Simulation summary

BaSrBi (space group I4/mmm), -2% (001) biaxial strain by SevenNet-0 (machine-learned potential) → energy relative to the unstrained structure 2.592 meV per atom, average in-plane normal stress (+ tensile, − compressive) -0.494 GPa
ZnSiO3 (space group R32), +1% (0001) biaxial strain by HSE06@PBE → theoretical band gap 5.09 eV
TiCoAl2 (space group Fm-3m) by DFT (PBEsol) → average DOS within approximately ±0.2 eV of the Fermi level 0.994 states/eV per atom, mean Fermi velocity ⟨v_F⟩ 1.862 10⁵ m/s, spin polarization around the Fermi energy 74.01 %, maximum atom-resolved spin moment 0.644 Bohr magnetons
Hf3Zr2C2N3 (space group Cm), +3% (100) biaxial strain by DFT (PBE) → cell volume per atom 12.8 Å³/atom
Fe2PtNi9 (space group P4/mmm), uniaxially strained by -1% along [100] by DFT-LDA → theoretical band gap 0.00 eV
PbSe, nanosheet by DFT (PBEsol) → ionization energy 4.40 eV
CdMnTe2 (space group Cm), -1.5% (001) biaxial strain by DFT (PBE) → total magnetic moment per atom 0.00 Bohr magnetons per atom
K2PtC2 (space group P-3m1) by DFT (PBEsol) (remark: doubtful) → hole eff. mass (directional harmonic avg.) 0.490 m₀